crystal & space group & case & method & remark & result \\
\hline
trigonal KLi2LuSb2 & P-3m1 & (11-20) slab, 9.2 Å film & rMS-RPBEl & - & electron affinity (EA) 2.3 eV \\
LaRu$_{2}$SiAs & No. 107 & (100) face, 8.4 Å thick layer & DFT-PBEsol & - & mean density of states in a window of roughly ±0.2 eV centred on E$_{F}$ 0.539 states/eV per atom \\
Cs$_{2}$ZrCl$_{4}$Br$_{2}$ & No. 12 & (110) face, 12.7 Å thick layer & DFT (LDA) & doubtful: it includes the strain energy of another functional's geometry & surface energy 0.2 J m-2 \\
Fe$_{2}$AgS$_{3}$ & No. 64 & - & r2SCAN+rVV10 & - & ΔH$_{f}$ -0.2 eV atom⁻¹ \\
Y$_{4}$InS$_{2}$ & No. 11 & - & r2SCAN-L & - & mean density of states in a window of roughly ±0.4 eV centred on E$_{F}$ 0.623 states/eV per atom \\
InSb$_{2}$Se & No. 160 & nanosheet, 2L & HSE06+D3(BJ) & doubtful & work function φ 5.3 eV \\
Rb2AgAsS4 & P-1 & neutral Rb vacancy (8-fold site), 32-atom cell, from the pure elements & MACE-MPA-0+D3(BJ) (machine-learned potential) & - & formation enthalpy 3.1 eV \\
MgLaRu$_{2}$Ge$_{2}$ & No. 99 & neutral $\mathrm{Ge_{Ru}}$, 24-site supercell & r2SCAN+SOC & - & mean density of states in a window of roughly ±0.4 eV centred on E$_{F}$ 0.445 states/eV per atom \\
Ti$_{5}$CuSb$_{3}$ & No. 193 & $\mathrm{Pb_{Sb}}$, 1 in every 12 substituted & DFT-r2SCAN & - & unit-cell parameter a 8.160 Å; unit-cell parameter c 5.485 Å; average nearest-neighbor distance at the 9-coordinate dopant site 2.904 Å; volumetric strain based on volume per atom 0.502 % \\
2H-SnS2 & P-3m1 & Si substituting for Sn, 5.56% Si & r2SCAN+rVV10 & - & unit-cell parameter a 3.642 Å; unit-cell parameter c 5.962 Å; average nearest-neighbor distance at the 6-coordinate dopant site 2.371 Å; volumetric strain based on volume per atom -1.069 % \\
K4ZnSb2 & R-3m & (11-20) surface, 8.9 Å film & HSE12 & - & calculated band-gap energy 1.0 eV \\
BaSrAg2Te2F2 & P4mm & Pb substituting for Sr, 1 in 4 & TPSSh & - & calculated maximum gap around the Fermi energy 1.971 eV; calculated highest occupied to lowest unoccupied eigenvalue gap 1.971 eV \\
Ag$_{3}$InSn$_{2}$ & No. 63 & (010) face, 8.5 Å thick layer & DFT (LDA) & - & calculated band-gap energy 0.0 eV \\
YScPd & No. 157 & $\mathrm{In_{Sc}}$, 1 in every 9 substituted & DFT-r2SCAN & - & mean density of states in a window of roughly ±0.4 eV centred on E$_{F}$ 0.912 states/eV per atom \\
Rb$_{2}$SrSn$_{2}$Se$_{4}$ & No. 12 & (010) face, 4.2 Å thick layer & DFT-r2SCAN & - & ionization potential 4.6 eV \\
HfVAu4 & P4/mmm & (101) surface, 9.6 Å film & DFT-HSE06 & - & calculated band-gap energy 0.0 eV \\
Mn$_{2}$Ag$_{2}$AlS$_{6}$ & - & (010)-oriented film, thickness: approx. 10 Å, indexing: ordered cell, substitution: O for outermost S & DFT-PBEsol & - & net magnetic moment μ 0.5 μ_B/atom \\
Mg$_{2}$RuIn & No. 194 & - & PBEsol+DMFT & - & largest lasting magnetic moment of any d shell in the paramagnetic regime 0.091 μB; highest instantaneous on-site magnetic moment of the d electrons 1.340 μB \\
ZrIrCo$_{4}$ & No. 216 & - & OFR2 & - & mean density of states in a window of roughly ±0.4 eV centred on E$_{F}$ 1.200 states/eV per atom; degree of spin polarisation around E$_{F}$ -60.52 %; maximum site-projected spin moment 1.545 μB \\
La$_{8}$Al$_{2}$Ge & No. 12 & - & HSEsol & - & calculated band-gap energy 0.0 eV \\
BaFe$_{2}$F$_{8}$ & No. 5 & - & DFT-HSE06 & - & unit-cell parameter a 13.94 Å; cell length b 4.712 Å; unit-cell parameter c 4.773 Å \\
Ta$_{4}$Mo & - & (100)-oriented film, ~11 Å slab cut parallel to {210} of the cubic parent structure, with Ni occupying the outermost Ta sites & HISS & - & calculated band-gap energy 0.0 eV \\
In$_{2}$Ga$_{2}$BAs$_{5}$ & No. 8 & neutral $\mathrm{In_{i}}$, 50-atom cell, μ$_{i}$ = μ$_{i}$(pure element) & DFT-r2SCAN & - & formation enthalpy 1.9 eV \\
Sr$_{2}$Pt$_{2}$Sn & No. 15 & (010) face, 8.9 Å thick layer & DFT-PBEsol & - & mean density of states in a window of roughly ±0.2 eV centred on E$_{F}$ 0.511 states/eV per atom \\